DFT results

* clean Co(0001) compared with amorphous SiO₂ with an OH density of 4.1 nm⁻², initial uptake of WF6 with no inhibitor, precursor partial pressure 10 Pa: transition-state theory on rev-vdW-DF2//r2SCAN+rVV10 (no better than guessing on published processes) (remark: this method missed its lab check on sticking probabilities; first steps on ideal surfaces, not a film's selectivity; one patch of a glass that a learned potential made; the limits are for a further step that takes 1 s or no time; the slab has a lower form; this approach missed its lab check on selectivity; uptake on Co(0001) may be too high) lower limit of log10 of the uptake-rate ratio Co(0001)/SiO₂ at 250 °C -5.6, lower limit of log10 of the uptake-rate ratio Co(0001)/SiO₂ at 400 °C -7.0, lower limit of log10 of the uptake-rate ratio Co(0001)/SiO₂ at 550 °C -7.8, upper limit of the common logarithm of the uptake rate on Co(0001) divided by that on SiO₂, 250 °C 3.8, upper limit of the common logarithm of the uptake rate on Co(0001) divided by that on SiO₂, 400 °C 3.2, upper limit of the common logarithm of the uptake rate on Co(0001) divided by that on SiO₂, 550 °C 2.8
* In(OH)₂(H₂O)-AsH₂ + Br₂ reaction in water (In–As bond oxidation, cluster model of InAs), 3 additional explicit water molecules, 1 M etchant, stepwise oxidation: PBE0-D3(BJ)/SMD//B3LYP-D4 (remark: this method missed its lab check; no saddle was found, so a constrained structure stands in for it; in ωB97M-V/SMD it lies below a neighboring minimum, so is no barrier from that side; includes the metal's uptake of water; the metal may hold too few waters) Gibbs energy of the first transition state relative to the separated reactants (As-Br forms and Br-Br breaks, 25 °C) 6.4 kJ/mol, Gibbs energy of the second transition state relative to the separated reactants (As-Br forms and In-As breaks, 25 °C) -163.7 kJ/mol
* low-density amorphous InGaZnO₄ (5.53 g/cm³), Ga atom (bonded to 4 O at 1.77 to 1.92 Å), defect-free quenched configuration #2: r2SCAN with semicore states (remark: such values missed their lab check; a learned potential made the glass) C_Q(⁷¹Ga) 22.9 MHz
* lone copper adatom at a close-packed step on Cu(100) whose edge has cobalt in every second site: transition-state theory on PBEsol (remark: the same calculation in r2SCAN+rVV10 missed its lab check on barriers; the added element's arrangement is assumed) terrace hopping rate per path at 25 °C 70 s⁻¹, terrace hopping rate per path at 100 °C 10000 s⁻¹, terrace hopping rate per path at 250 °C 2.9e+06 s⁻¹, terrace hopping rate per path at 400 °C 6.6e+07 s⁻¹
* Al₂O₃ glass, reaction Al-O + CH3OH → Al-OCH3 + H-O of one molecule with one Al-O bond, post-reaction structure, one 2.08 Å bond selected for a low transition state, 5 O on the attacked Al, 3 Al on the leaving O, angles to that bond at O of 88° and 125°: r2SCAN+rVV10 (remark: a learned potential made the glass; other bonds change too; the attacked bond doesn't fully break) Bader charge on the attacked Al atom 2.52 e, net Bader charge on the departing O -1.54 e, partial charge (Bader) on the molecule's O -1.42 e, net atomic charge of the transferred H from Bader analysis 0.67 e
* gas-phase reaction Hf(OtBu)4 + H2O → Hf(OH)(OtBu)3 + tBuOH: transition-state theory on PBE0-D3(BJ) (remark: not checked against measurements; the saddle lies below the separated products; the reactants first form a complex; the barrier from the reactants' complex may be much higher) log10 of the pseudo-first-order rate coefficient (s⁻¹) at 200 °C under 100 Pa of the co-reactant 0.7, log10 of the pseudo-first-order rate coefficient (s⁻¹) at 300 °C under 100 Pa of the co-reactant 0.5, log10 of the pseudo-first-order rate coefficient (s⁻¹) at 400 °C under 100 Pa of the co-reactant 0.4
* TaCl₅ on clean Co(0001), non-dissociative adsorption, θ = 1.19 nm⁻²: vdW-DF2 closest bonding distance of adsorbate Ta to surface Co 2.51 Å
* rutile polymorph of TiO₂, (100) film clamped to the lattice of IrO2, space group Pnn2, the ideal rutile cell's axes: LDA (remark: not checked against measurements; the cell is polar, so this may be a frozen ferroelectric's response; undoped rutile TiO2 comes out much too soft) ionic dipole moment per unit volume from formal charges 43.1 μC/cm²
* HBr (solvent: water), singlet: ωB97M-V/SMD//B3LYP-D4 with no outer waters ε_HOMO -11.010 eV, LUMO eigenvalue (state may have diffuse character) 1.149 eV, ΔE_solv (continuum model) -7.3 kJ mol⁻¹, dipole moment μ 1.21 D
* TiCl4 adsorbed on Ge(100)-(2×1), with one H on each dimer atom, coverage 0.78 per nm², intact: r2SCAN+rVV10 Bader net charge on the adsorbed molecule or its fragments -0.07 e, vacuum level shift ΔE_vac due to adsorption 0.11 eV
* wurtzite GaN in P6₃mc, N on the Ga site (N_Ga), total spin moment of 1 μB in the +3 charge state and 0 μB in the +2 charge state: HSE (remark: such barriers missed their lab check, and real ones can be far lower) classical barrier for electron capture at charge state +3 (configuration-coordinate diagram) 2.14 eV, Marcus barrier height for electron trapping at the defect with charge +3 1.80 eV, ΔE_b for hole capture, q = +2 (classical, from potential energy curves along the configuration coordinate) 0.06 eV, hole capture barrier from Marcus theory (initial charge state +2) 0.06 eV
* single C atom on freestanding graphene with a pore formed by removing one C₆ ring and replacing the 6 edge atoms with N: RPBE-D3(0) on r2SCAN+rVV10 geometries (remark: barely checked against measurements) E_ads at the preferred site (vs. isolated atom, > 0 if bound) 4.09 eV
* amorphous Ga-Zn-O with Ga:Zn = 1:5, H atom (neighbours Zn at 1.68 Å (which has 3 O), Zn at 2.01 Å (4 O), Zn at 2.16 Å (4 O); nearest O at 2.55 and 2.70 Å) at interstitial H (charge -1; as H on metal; nearest metals Zn at 1.7 Å, Zn at 2.0 Å, Zn at 2.2 Å, Zn at 3.0 Å and Ga at 3.2 Å): HSE06 on r2SCAN geometries (remark: such values missed their lab check, which had only other elements; a learned potential made the glass; usually not the lowest form at this charge) ²H QCC (C_Q) 0.039 MHz, η_Q 0.17
* surface reaction AlH₃(N(CH₃)₃)(ads) → AlH₃(ads) + N(CH₃)₃(ads) on Mo(110): r2SCAN+rVV10//rev-vdW-DF2 (remark: this method puts whole depositions too far uphill) reaction energy with each species adsorbed separately 0.66 eV
* gas-phase dissociative ionization e⁻ + GaH(OEt) → GaH⁺ + OEt + 2 e⁻: ωB97M-V//ωB97X-D3(BJ) (remark: not checked against measurements; a structure keeps a stray imaginary mode) minimum energy thermochemically required for the reaction at 0 K 10.64 eV
* hydroxylated (101) surface of α-cristobalite SiO₂, 4.9 OH nm⁻², all single silanols, reaction O-H* + Ta(NMe2)5 → O-Ta(NMe2)4* + HNMe2 (first ligand exchange), slab model with a 1.63 nm² lateral cell: HSE06-D3(BJ)//r2SCAN+rVV10 (remark: not checked against measurements) energy of adsorption before reaction, with negative values for bound states -0.96 eV, E_rxn (separated products vs. separated reactants) -1.27 eV, E(separated products, best site found) − E(separated reactants) -1.66 eV, reaction energy ΔE, separated reactants → adsorbed products (before desorption) -1.87 eV, E_des (product) 0.60 eV
* free pair of neutral indium and hafnium atoms, lowest-energy state found, with respect to the isolated atoms: scalar-relativistic r2SCAN (remark: not checked against measurements) potential energy of interaction with the atoms 0.9 Å apart 417.8 eV, potential energy of interaction with the atoms 1 Å apart 261.6 eV
* aqueous etch step in which water breaks the Si-H bond of SiGe (modeled as the cluster Si(GeH₃)₂(SiH₃)-H), associative route in pure H₂O, 3 explicit waters in addition to the reactants: ωB97M-V/SMD//B3LYP-D4 (remark: this method missed its lab check) overall free-energy barrier ΔG‡ (25 °C, largest climb from the reactants or any earlier minimum) 142.0 kJ mol⁻¹, log10(k_Eyring/s⁻¹) per bond at 25 °C in pure water -12.1
* pristine W(110), MoCl5 adsorbed on a full inhibitor layer of diethyl sulfide (bound by Et2S → C2H5S* + C2H5*; 2.7 per nm²), at a gas pressure of 10 Pa, in a 1.48 nm² simulation cell: transition-state theory on r2SCAN+rVV10 (remark: not checked against measurements; the inhibitors move aside, over an unknown barrier; with estimated vibrations) common logarithm of the fraction of sites occupied by the intact molecule at equilibrium at 400 °C, disregarding reactions 0.0
* previously bare (111) facet of bixbyite-phase In₂O₃ on which O atoms at an areal density of 1.7 nm⁻² have each been replaced with 2 Br, periodic surface cell, 1.78 nm² in area: r2SCAN+rVV10 highest occupied state of the slab's upper half relative to the vacuum level -7.41 eV, conduction band minimum of the slab's upper half relative to vacuum -5.48 eV
* wurtzite ZnO with Li on 4.17% of the cation sites and Ga on 4.17% of the cation sites, stress-free, one quasi-random Zn44Li2Ga2O48 cell: r2SCAN+rVV10 CN_eff(Zn) 4.0, average bond distance of Zn to its bonded neighbors 1.965 Å, CN_eff(Li) 4.0, average bond distance of Li to its bonded neighbors 1.962 Å, CN_eff(Ga) 4.0, average bond distance of Ga to its bonded neighbors 1.863 Å
* gas-phase reaction Mo(MeCp)(CO)(NO) + Si(OH)(NH2)3 → MoH(OSi(NH2)3)(MeCp)(CO)(NO), second reactant: a molecular model of a silanol on nitride; surface modeled: silicon nitride: transition-state theory with Eckart tunneling on PW6B95-D3(BJ)//ωB97X-D3(BJ) (remark: not checked against measurements; overstated, as the saddle lies below the reactants) log10 k_HPL at 100 °C (k in cm³/molecule/s) -13.8, log10 k_HPL at 200 °C (k in cm³/molecule/s) -14.4, log10 k_HPL at 300 °C (k in cm³/molecule/s) -14.7, log10 k_HPL at 400 °C (k in cm³/molecule/s) -15.0
* amorphous Si-O-C network in which 9% of the atoms are C and none are H (model stoichiometry Si₄₂C₁₀O₆₄), one N2 molecule, transition state at the bottleneck of one cell, in a ring of 6 Si, 1 C and 5 O atoms, centered 1.73 Å from the nearest atom of the unperturbed glass, shortest contact N–O 2.29 Å: r2SCAN+rVV10 (remark: the glass is a bond-switching model; for the intact gas, which may also react with the glass) maximum guest harmonic frequency in the frozen-host approximation 2470 1/cm, 2nd highest harmonic frequency from the guest-only partial Hessian 380 1/cm, guest harm. vib. freq. (3rd highest, glass fixed) 340 1/cm, guest harm. vib. freq. (4th highest, glass fixed) 320 1/cm, guest harm. vib. freq. (5th highest, glass fixed) 140 1/cm
* C40 NbSi₂ in P6₄22: rev-vdW-DF2 in VASP ΔE_f -0.54 eV atom⁻¹ [expt.: formation enthalpy -32.1 kcal/mol (298 K)]
* SiO₂ etching by aqueous HF₂⁻ plus NH₄⁺ (cluster Si(OH)₃-OSiH₃, Si-O bond broken), 1 M pre-complexed etchant, +3 explicit H2O, associative route: ωB97M-V/SMD//B3LYP-D4 (remark: this method missed its lab check) reactant-complex free energy at 25 °C, referenced to the free reactants 10.3 kJ mol⁻¹, first transition-state free energy referenced to the reactants at infinite separation (silicon–fluorine bond formation, 25 °C) 49.9 kJ mol⁻¹, G(first intermediate, adduct) − G(separated reactants) at 25 °C 34.5 kJ mol⁻¹, second-intermediate free energy referenced to the free reactants (adduct, 25 °C) 35.3 kJ mol⁻¹, G_rel of the 3rd TS (Si-O bond-breaking step, T = 25 °C, zero at isolated reactants) 40.4 kJ mol⁻¹, ΔG_PC relative to isolated reactants (T = 25 °C) 14.0 kJ mol⁻¹
* clean (101)-oriented anatase-type TiO₂ surface, O atom (bonded to Mo) of intact adsorbed MoO2Cl2, surface coverage 0.86 nm⁻²: HSE06 ΔSCF on r2SCAN+rVV10 geometries (remark: its lab check passed, but had no case like this; partly dissociated, with a bond stretched by over 18%) O 1s binding energy (referenced to the vacuum level of the adsorbate-free surface, calibrated to one measured line) 536.83 eV, O 1s core-level shift with respect to the substrate line 1.18 eV
* wet-etch step in which HF in water breaks the Si-Ge bond of the SiGe cluster model SiH(GeH₃)(OH)-GeH₃, 3 additional explicit water molecules, 1 M etchant, associative mechanism: PBE0-D3(BJ)/SMD//B3LYP-D4 (remark: this method missed its lab check; in ωB97M-V/SMD it lies below a neighboring minimum, so is no barrier from that side) free energy at 25 °C of the third activated complex (2 hydrogen transfers) with the separated reactants taken as zero 50.7 kJ mol⁻¹
* amorphous In-Ga-O with In:Ga = 3:1, O atom (bonded to 2 In and 1 Ga; to 2 In and 2 Ga without the defect; 2.07 Å from the defect) at an O vacancy (charge +2; the missing O was bonded to 3 In and 1 Ga; nearest metals In at 2.2 Å, Ga at 2.3 Å, In at 2.3 Å, In at 2.8 Å and Ga at 3.1 Å): r²SCAN (remark: such values missed their lab check; a learned potential made the glass) C_Q(¹⁷O) 6.24 MHz, η_Q 0.34
* substrate-free ZrO₂ film 7 cation layers thick, cut parallel to the (110) plane of the tetragonal P42/nmc crystal, 3.6 x 3.6 x 5.2 Å reference cell for hkl, uncovered surfaces: r2SCAN+rVV10 (remark: not checked against measurements; it may have no barrier to the lower form; only metastable; the k-mesh can miss a band edge) E_ea relative to the bulk conduction-band edge (mean of both sides) 3.52 eV
* reaction Ti(N(CH3)2)2Cl2* → Ti(N(CH3)2)Cl2* + N(CH3)2* on Si-terminated C54-TiSi2(111) precovered with 17.6 Si per nm², slab area 1.36 × 10⁻¹⁴ cm² per cell: harmonic transition-state theory on rev-vdW-DF2 (remark: this method missed its lab check on clean surfaces' barriers; the surface itself rearranges; the layer rearranges into a lower form than its reference; the layer has a lower arrangement that the search missed; the saddle has no imaginary mode on a rigid slab; counts from the reactant's rearranged layer; the search may have missed a lower arrangement of the layer; DFT didn't follow the whole path) 200 °C forward rate constant, log10(k/s⁻¹) 11.1, 300 °C forward rate constant, log10(k/s⁻¹) 11.2, 400 °C forward rate constant, log10(k/s⁻¹) 11.3, log10(k_rev/s⁻¹) at 300 °C, per site at unit coverages -0.2
* amorphous Ga-Zn-O with Ga:Zn = 5:1, O atom (bonded to 2 Ga and 1 Zn; 2.83 Å from the defect) at an O vacancy holding one H (charge +1; as H on metal; the missing O was bonded to 2 Ga and 1 Zn; nearest metals Ga at 1.9 Å, Ga at 2.0 Å, Ga at 3.2 Å, Ga at 3.3 Å and Zn at 3.5 Å): HSE06 on r2SCAN geometries (remark: such values missed their lab check; a learned potential made the glass) C_Q(¹⁷O) 6.15 MHz
* borosilicate glass with four B to 15 Si (modelled as Si30B8O72), reaction B-O + NH3 → B-NH2 + H-O of one molecule with one B-O bond, at one 1.36 Å bond picked as typical, with the attacked B bonded to 3 O, and the leaving O to 1 B and 1 Si at an angle of 143° to the bond, in the product: r2SCAN+rVV10 (remark: the glass is a bond-switching model) Bader charge on the attacked B atom 2.38 e, net Bader charge on the departing O -1.48 e, partial charge (Bader) on the molecule's N -1.65 e, net atomic charge of the transferred H from Bader analysis 0.64 e